First-principles data

the (1 0 0) W₂RuNi surface in No. 139 (7.6-Å-thick slab) was studied in HSE06 hybrid DFT (remark: doubtful: it includes the strain energy of another functional's geometry), where its surface energy γ equals 3.5 J/m^2.
the (1 1 0) Ba₂Ca₃Ag₂ surface in No. 12 (4.2-Å-thick slab) was studied in HSE06 hybrid DFT (remark: doubtful: it includes the strain energy of another functional's geometry), where its surface energy γ equals 0.5 J/m^2.
the (1 1 0) manganese gallate surface in No. 12 (5.7-Å-thick slab) was studied in DFT-LDA (remark: not the ground state; doubtful: it includes the strain energy of another functional's geometry), where its surface energy γ equals 1.0 J/m^2.
Within HSE06 hybrid DFT, the (110) surface of Ag3SiTe4 in Pmn21 (11.3 Å film) (remark: doubtful: it includes the strain energy of another functional's geometry) is found to have a surface energy γ of 0.1 J/m^2.
the (1 0 0) BaMgBiH surface in No. 129 (9.4-Å-thick slab) was studied in DFT (PBEsol), where its surface energy γ equals 0.6 J/m^2.
Within PET-OMAD-S+D3(BJ) (machine-learned potential), the (1 0 0) Cs₂TlCl₅ surface in No. 107 (11.6-Å-thick slab) is found to have a surface energy γ of 0.2 J/m^2.
Within r²SCAN+D3(BJ)-ATM, the (11-20) surface of La2RuAlO6 in R-3 (5.5 Å film) (remark: doubtful: it includes the strain energy of another functional's geometry) is found to have a surface energy γ of 1.2 J/m^2.
Within MACE-MPA-0 (machine-learned potential), the (112̄0) SrMgZn₂ surface in No. 166 (4.6-Å-thick slab) is found to have a surface energy γ of 0.6 J/m^2.
Within r2SCAN meta-GGA, the (112̄0) Zr₂AlN surface in No. 166 (6.4-Å-thick slab) is found to have a surface energy γ of 1.9 J/m^2.
the (0 0 1) strontium tellurate surface in No. 60 (7.6-Å-thick slab) was studied in MACE-MPA-0 (machine-learned potential), where its surface energy γ equals 0.9 J/m^2.
the (1 0 0) LaVNiP₂ surface in No. 119 (5.7-Å-thick slab) was studied in PET-OMat-S (machine-learned potential), where its surface energy γ equals 1.4 J/m^2.
Within MS-B86bl, the (0001) FeCu₂Al₄ surface in No. 166 (6.6-Å-thick slab) (remark: doubtful: it includes the strain energy of another functional's geometry) is found to have a surface energy γ of 1.5 J/m^2.
The (010) surface of Ba3MgGe2 in Ibam (7.7 Å film) was studied in BEEF-vdW (remark: doubtful: it includes the strain energy of another functional's geometry), where its surface energy γ equals 0.4 J/m^2.
Within r²SCAN+SOC, the (1 0 1) Ca₄InSb surface in No. 123 (4.3-Å-thick slab) (remark: doubtful: it includes the strain energy of another functional's geometry) is found to have a surface energy γ of 0.5 J/m^2.
Within PBEsol+D3(BJ), the (112̄0) Cd₃Zn₂S₂Se₃ surface in No. 160 (8.2-Å-thick slab) (remark: doubtful: it includes the strain energy of another functional's geometry) is found to have a surface energy γ of 0.6 J/m^2.
the (1 0 0) Cu₃SbTe₄ surface in No. 121 (15.1-Å-thick slab) was studied in DFT-LDA (remark: doubtful: it includes the strain energy of another functional's geometry), where its surface energy γ equals 0.6 J/m^2.
The (010) surface of Hg2ZnS3 in Cmc21 (3.5 Å film) was studied in HSE06 hybrid DFT, where its surface energy γ equals 0.2 J/m^2.
Within MACE-MPA-0 (machine-learned potential), the (0 1 0) Ni₂AlP surface in No. 14 (10.9-Å-thick slab) is found to have a surface energy γ of 1.5 J/m^2.
the (1 0 0) YCuBC surface in No. 129 (7.1-Å-thick slab) was studied in SevenNet-0 (machine-learned potential), where its surface energy γ equals 1.4 J/m^2.
the (1 0 0) Ca₂LaIr surface in No. 62 (11.3-Å-thick slab) was studied in mBEEF (remark: doubtful: it includes the strain energy of another functional's geometry), where its surface energy γ equals 0.8 J/m^2.
Within r2SCAN meta-GGA, the (1 0 0) Ru₆Pt surface in No. 12 (8.8-Å-thick slab) (remark: doubtful: it includes the strain energy of another functional's geometry) is found to have a surface energy γ of 2.8 J/m^2.
Within HSE06 hybrid DFT, the (001) surface of In3AsS2 in Immm (11.9 Å film) (remark: doubtful: it includes the strain energy of another functional's geometry) is found to have a surface energy γ of 0.4 J/m^2.
The (100) surface of Ca2PdH4 in I4/mmm (5.3 Å film) was studied in r2SCAN meta-GGA, where its surface energy γ equals 1.0 J/m^2.
Within DFT-LDA, the (1 0 0) YSc₄N₅ surface in No. 87 (3.6-Å-thick slab) (remark: doubtful: it includes the strain energy of another functional's geometry) is found to have a surface energy γ of 1.8 J/m^2.